First-principles data

At the PBEsol on r2SCAN+rVV10 geometries level, a freestanding Hf0.5Zr0.5O2 membrane with (100) faces and 6 cation layers, derived from the antipolar orthorhombic Pbca polymorph (Miller indices referred to a 10.0 × 5.2 × 5.1 Å cell, alternating Hf and Zr planes, 2 NH3 adsorbed per 27 Å² cell on each surface) (remark: not checked against measurements; sensitive to the arrangement of H) shows a magnitude of the vacuum potential step across the slab of 0.00 eV.